Simulation summary

Q: What does GGA-PBEsol give for the neutral O interstitial in half-Heusler ScNiSb (space group F-43m) (24-atom supercell)?
A: The maximum host-atom displacement Δr_max is 0.455 Å.

Task: estimate the MS2 result for an In substitutional on Si in YNi₂Si₂ (space group I4/mmm) (1 out of 10).
Answer: DOS within ~0.4 eV of EF 0.565 states/eV per atom

Task: estimate the GGA-PBEsol result for neutral interstitial Au in L12 PtAu₃ (32-atom supercell) (remark: doubtful).
Answer: DOS within ~0.4 eV of EF 0.413 states/eV per atom

Task: estimate the r²SCAN result for the (100) PtPdSi surface (space group C2/m) (13.1 Å thick film).
Answer: electron work function 4.76 eV